We ran rev-vdW-DF2 on Ir(CH<sub>2</sub>CHCH<sub>2</sub>)(CO)<sub>3</sub>* + O* → Ir(CO)<sub>3</sub>* + CH<sub>2</sub>CH(CH<sub>2</sub>)O* on Ir(211) (7.7 O/nm² precoverage) (in-plane cell area 1.82 nm²) (remark: an earlier saddle may be higher) and found that its TS Ir···C distance (bond cleavage) is 3.13 Å, its C-O separation at the saddle point for the nascent bond is 2.00 Å, its abs(ν<sub>imag</sub>) at the TS, rigid slab is 286 cm^-1, its total net Bader charge of the adsorbed species in the TS geometry is -0.45 e and its zero-point energy contribution to the forward activation barrier is -0.05 eV.